compound, space group, case, functional, remark, result
ZrTiGeSi₃, #20, "neutral zirconium antisite on the germanium site, 36 atoms per supercell", r2SCAN, -, density of states N(E) averaged over approximately EF ± 0.4 eV 0.391 states/eV per atom
Sc₃RuAl₃Sn₂, #189, "hafnium-for-scandium substitution, 1 of 9 replaced", HSE06, -, density of states N(E) averaged over approximately EF ± 0.4 eV 0.207 states/eV per atom
GeSi₁₃C₂, #8, -, GFN1-xTB (tight binding), -, density of states N(E) averaged over approximately EF ± 0.4 eV 0.186 states/eV per atom
Pt2AgGa, P4/mmm, "Si substituting for Ga, 1 in 8", SOGGA, -, density of states N(E) averaged over approximately EF ± 0.4 eV 0.261 states/eV per atom
TiAl, #156, -, HSE06, -, density of states N(E) averaged over approximately EF ± 0.4 eV 0.622 states/eV per atom
NpOI, #129, -, TM, doubtful, density of states N(E) averaged over approximately EF ± 0.4 eV 1.199 states/eV per atom; electron spin polarization in an energy window around EF 99.99 %
In₄Ga₃As₂Sb₅, #1, "neutral arsenic antisite on the gallium site (next to 6 Sb), 28 atoms per supercell", PBEsol, -, density of states N(E) averaged over approximately EF ± 0.4 eV 0.506 states/eV per atom
Ba₃UFeSe₆, #167, -, LDA, not the ground state, density of states N(E) averaged over approximately EF ± 0.4 eV 0.992 states/eV per atom; electron spin polarization in an energy window around EF 34.34 %; max. atomic spin moment ms 2.769 μ_B
SrPd₆In₆, #12, -, PBEsol, -, density of states N(E) averaged over approximately EF ± 0.4 eV 0.477 states/eV per atom
HfOsP, #157, -, MS-B86bl, -, density of states N(E) averaged over approximately EF ± 0.4 eV 0.446 states/eV per atom
Mg3ScZr2, C2/m, "neutral Mg vacancy (next to 8 Mg, 2 Sc and 2 Zr), 36-atom cell", PBEsol, -, density of states N(E) averaged over approximately EF ± 0.4 eV 0.947 states/eV per atom
Nb₆Mo₅Pt, #12, "neutral niobium antisite on the molybdenum site (site 3 of 3), 24 atoms per supercell", r²SCAN+SOC, -, density of states N(E) averaged over approximately EF ± 0.4 eV 0.579 states/eV per atom